Computed values

Compound; Case; Method; Remark; Mean length of the stretching bonds [Å]; Cartesian force constant between the bond's two atoms (along the bond) [eV/Å²]
α-cristobalite SiO2(101) with 4.9 single silanols per nm²; "band of the Hf-O stretch of O bonded to Hf and Zn (mixed with the motion of the slab's own bonds; one mode per cell) at the reacting site after the step Zn-O-H* + Hf(NMe2)4 → Zn-O-Hf(NMe2)3* + HNMe2 (earlier: ZnMe2 binds at O-H and loses Me as CH4, then H2O replaces the grafted group's Me with OH, releasing CH4), 1.6 nm² cell"; r2SCAN+rVV10; the product may have lower forms; 1.898; 26.8